Simulation summary

Ba$_2$NiPtO$_6$ (#156) by GW (G0W0@PBEsol) -> computed E$_g$ 2.23 eV
HgZn$_2$S$_3$ (100) (#44), 7.8 Å film by DFT-HSE06 -> computed E$_g$ 2.72 eV
CoAg3Al4 (C222) by DFT-PBEsol -> computed E$_g$ 0.00 eV
PtAuAg$_2$ (11$\bar{2}$0) (#166), 8.4 Å film by DFT-r2SCAN -> computed E$_g$ 0.00 eV